Calculated properties

## Ca$_5$Bi [No. 65]
r2SCAN results
enthalpy of formation: -0.4 eV/atom

## Ba$_3$Zn$_2$Sn$_3$ [No. 63]
r2SCAN results
enthalpy of formation: -0.6 eV/atom

## La$_4$AsSe$_2$S [No. 10]
r2SCAN+rVV10 results
enthalpy of formation: -2.2 eV/atom

## TiRhZn [No. 164]
r2SCAN results
enthalpy of formation: -0.6 eV/atom